orthorhombic MgSi [Pnma, #62] by BLYP => DOS near EF (about ±0.4 eV) 0.277 states/eV per atom